We ran r²SCAN+rVV10 on the reaction In (adatom) + Al (top layer) → In (top layer) + Al (adatom) (incorporation of an adatom) on adsorbate-free AlN(11-20) (1.07 nm² simulation cell) and found that its Bader charge of the In atom (as an adatom) is 0.12 e and its Bader charge of the In atom (in the top layer) is 1.02 e.
We ran r²SCAN+rVV10 on a top In atom (originally bonded to 5 O) carrying 2 HCOO (the surface has 2 H on its O atoms) on adsorbate-free In2O3(111) (bixbyite) (in-plane supercell area: 1.78 nm2) (remark: a state may be metastable) and found that its Bader charge on In is 1.98 e, its total Bader charge on the ligands is -1.46 e, its Δz of the In atom (positive outward) is 0.07 Å, its shortest bond length between the In atom and the surface is 2.09 Å and its N_b(In–surface), remaining is 4.
We ran r²SCAN+rVV10 on a top In atom (originally bonded to 6 F) carrying 1 CO on InF3(01-12) (1.17 nm² cell) and found that its Bader charge on In is 2.22 e, its total Bader charge on the ligands is 0.07 e, its Δz of the In atom (positive outward) is 0.12 Å, its shortest bond length between the In atom and the surface is 2.09 Å and its N_b(In–surface), remaining is 6.
We ran r2SCAN on In on C's site in 4H-SiC (space group P63mc) (on the 2b site with 4 Si neighbours at a mean 1.88 Å) and found that its Bader charge of the In atom in charge state +4 is 0.29 e, its Bader charge of the In atom in charge state 0 is -0.46 e and its Bader charge of the In atom in charge state -1 is -0.57 e.
We ran r²SCAN+rVV10 on a substitutional indium impurity at the molybdenum site in 3R-molybdenum(IV) sulfide and found that its Bader charge of the In atom in charge state -2 is 1.38 e and its Bader charge of the In atom in charge state -3 is 1.38 e.
We ran r2SCAN on a substitutional indium impurity at the gallium site in gallium(III) phosphide and found that its Bader charge of the In atom in charge state 0 is 0.95 e.